DFT results

| Compound | Case | Theory | Remark | min. d(N–Sr), adsorbate N to surface Sr [Å] | N-H(ads)···O hydrogen bond length (shortest, H···O) [Å] | Largest Δd(N-H) on adsorption [Å] |
|---|---|---|---|---|---|---|
| HNMe2 adsorbed on bare tetragonal SrTiO3(001), SrO-ended | associative (non-dissociative) adsorption at 0.83 nm⁻² | r2SCAN+rVV10 | the real surface's reconstruction is left out | 2.72 | 1.78 | 0.032 |